- GeSi10Sn [Cm], biaxial ε∥ = -3%, (100) plane: DFT-r2SCAN (remark: doubtful) electron effective mass m* 0.33 m₀
- ordered Ge0.25Si0.75O2 [P2/m], biaxial ε∥ = -1%, (001) plane: DFT-PBE electron effective mass m* 0.45 m₀
- HfTi3O8 [C2/m], +2% biaxial strain in the (100) plane: GFN1-xTB (tight binding) (remark: doubtful) electron effective mass m* 1.34 m₀
- HfSn2TiO8 [C2/m]: LAK electron effective mass m* 0.72 m₀
- O3Sc4Se3 [P2/m]: DFT-PBEsol (remark: doubtful: the gap is so narrow that the bands may be inverted) electron effective mass m* 0.48 m₀
- AlLuO6Sc2 [P-6m2]: DFT-PBEsol electron effective mass m* 0.59 m₀
- Ba3SnTa2O9 [P-3m1]: DFT-r2SCAN (remark: doubtful) electron effective mass m* 1.44 m₀
- HgBr [I4/mmm]: r2SCAN+D3(BJ) electron effective mass m* 0.35 m₀
- AlO3Sc [R3c]: optB88-vdW (remark: doubtful) electron effective mass m* 2.87 m₀
- ordered Mg0.25Cd0.5Zn0.25Te [Cm], -0.5% uniaxial deformation along [001]: DFT (LDA) electron effective mass m* 0.08 m₀
- ordered In0.5Ga0.5AlO3 [R3], biaxial ε∥ = -3.6%, (10-10) plane: DFT-PBE electron effective mass m* 0.32 m₀
- MgCdSSe [R3m], +2.25% uniaxial strain along [11-20]: DFT-PBEsol electron effective mass m* 0.15 m₀
- PtS2, sheet: PBE+SOC electron effective mass m* 0.40 m₀
- ordered Hf0.25Zr0.75O2 [Pmm2], -2.4% uniaxial deformation along [010]: GLLB-SC electron effective mass m* 1.10 m₀
- SSeW, ultrathin sheet, +3.2% in-plane biaxial strain: GFN1-xTB (tight binding) electron effective mass m* 0.39 m₀
- GeSe2, ultrathin sheet: DFT-r2SCAN (remark: doubtful: the gap is so narrow that the bands may be inverted) electron effective mass m* 0.26 m₀
- Y3Sc2GaN6 [P2/m]: DFT-PBEsol (remark: doubtful: the gap is so narrow that the bands may be inverted) electron effective mass m* 0.20 m₀
- GaMgO4Sc [R3m]: WC electron effective mass m* 0.41 m₀
- ordered PbHf0.5Ti0.5O3 [P4/mmm], at a pressure of 6 GPa: DFT-r2SCAN (remark: doubtful) electron effective mass m* 0.78 m₀
- ordered AlSe0.25S0.75 [P3m1]: revPBE+D3(BJ) electron effective mass m* 0.49 m₀
- ordered W0.5Mo0.5SSe [P3m1]: GFN1-xTB (tight binding) (remark: doubtful) electron effective mass m* 1.27 m₀
- AgLaO7Ta2 [I-4m2], -2% uniaxial deformation along [110]: optB88-vdW electron effective mass m* 0.51 m₀
- HfSnO4 [P21/m], on the lattice of HfTiO4: DFT (LDA) electron effective mass m* 0.51 m₀
- PtGeO2 [P4mm]: rev-vdW-DF2 (remark: doubtful) electron effective mass m* 0.39 m₀